First-principles data

H_O in a-InSiO (In:Si = 14:1) (no. of sampled sites that can trap electrons: 9, Fermi level position: CBM) was studied in r2SCAN (remark: a learned potential made the glass; not checked against measurements), where its proportion of sites with equilibrium charge state +1 equals 100 %.